First-principles data

* Ba$_{2}$Zn$_{2}$SeS$_{3}$ [Pm]: HSE06 calculated band gap 3.26 eV
* KCuSe [P6$_{3}$/mmc], P$_\text{Se}$, substituted fraction x = 1/8: HSE06 (remark: doubtful: it includes the strain energy of another functional's geometry) substitutional energy 2.02 eV
* InAl$_{2}$N$_{3}$ [R3], V$_\text{Al}^{×}$ (site 2 of 2), 24-atom cell, chemical potentials of the pure elements: r2SCAN+D4 defect formation enthalpy ΔH$_{f}$ 9.69 eV
* TiCoGe, (10-10) film, about 10 Å thick (on the ordered crystal's own axes), with Pd for the outermost Co: r²SCAN density of states N(E) averaged over approximately E$_{F}$ ± 0.2 eV 0.785 states/eV per atom